Simulation summary

At the DFT-r2SCAN level, Cu (fcc) sigma-3 (111)[1-10] symmetric tilt grain boundary containing Ta (most stable site, one solute atom per 0.66 nm²) shows a smallest Ta-Cu spacing around the Ta solute of 2.58 Å, a Bader charge of solute Ta of 1.19 e and an atomic volume of the Ta solute (Voronoi) of 12.3 Å3.